DFT results

Within harmonic transition-state theory on rev-vdW-DF2, the surface reaction CH$_2$N_ads → HCN_ads + H_ads on single-crystal Ru(10-15) (remark: this method missed its lab check on barriers) is found to have a log10(k$_f$/s⁻¹) at 200 °C of 11.2, a log10(k$_f$/s⁻¹) at 300 °C of 11.5, a log10(k$_f$/s⁻¹) at 400 °C of 11.8 and a base-10 logarithm of the per-site reverse rate constant in s⁻¹ at 300 °C and unit coverages of 6.2.